Computed values

1. MgZnGe2O6 (space group C2/c): LDA+U (remark: doubtful: it includes the strain energy of another functional's geometry) formation energy referenced to the C2/c phases of MgGeO3 and ZnGeO3 1.644 meV atom⁻¹